Simulation summary

1. rocksalt BaO: PET-OMat-S (machine-learned potential) Hill shear modulus 37.26 GPa, Hill-averaged Young's modulus 94.47 GPa, elastic stiffness constant C11 120.2 GPa, elastic stiffness constant C12 41.52 GPa, elastic stiffness constant C44 35.94 GPa, VRH Poisson's ratio 0.268; vs lab value: shear modulus = 36 GPa (298 K), C11 = 125.7 GPa (single crystal, 293 K, ultrasonic), C12 = 50 GPa, C44 = 34.4 GPa (cubic, single crystal, 298 K), Poisson's ratio = 0.297 (rock salt, 298 K, adiabatic, Hill average of single-crystal constants, ultrasonic pulse)
2. PbBeZn2Te4 (lead beryllium zinc telluride) (P3m1): HSE06 cell parameter a 4.267 Å, c 15.60 Å, calculated density 5.789 g/cc, mean nearest-neighbour distance 2.634 Å
3. Ti3Re8Al (P3m1), +1.5% biaxial strain in the (0001) plane: PBEsol V/N 16.1 Å³ per atom
4. Ir5Pd intermetallic (P4/mmm): GAM lowest optical phonon frequency at Γ (imaginary shown as negative) 77.00 cm⁻¹
5. Ga4NP2As (P3m1), P3m1-ordered, unlike-pair fraction 20%: HSE06 theoretical band gap 0.00 eV
6. Cr5Ir intermetallic (P4/mmm), -1% equibiaxial strain in (100): PBEsol+DMFT largest long-lived d-shell local moment in the paramagnetic state 0.902 μ_B, maximum equal-time d-shell moment 2.257 μ_B, quasi-particle mass in units of the bare band mass 1.616
7. AgHg2AlSe2S2 (P1): PET-OMAD-S (machine-learned potential) ΔHf -0.42 eV per atom
8. Zr2FeIr2CoGa2 (P-4m2): HSE06 K0 195 GPa
9. Sr2RuPt3Si4 (strontium ruthenium platinum silicide) (P-4m2): PBEsol+DMFT largest long-lived d-shell local moment in the paramagnetic state 0.016 μ_B, maximum equal-time d-shell moment 1.410 μ_B, quasi-particle mass in units of the bare band mass 1.021
10. SnAsS3 (C2/m): rev-vdW-DF2 optical absorption threshold at 10 per micron 1.691 eV, reflectivity at 589 nm 41.28 %, n(589 nm) 4.111, extinction coefficient at 193 nm 1.962
11. RuCoAg2Al6 intermetallic (P3m1): OFR2 density of states within about 0.2 eV of the Fermi energy 0.352 states/eV per atom
12. CuBiTe3 (copper bismuth telluride) (Cmc2_1): vdW-DF3-opt2 V/N 32.2 Å³ per atom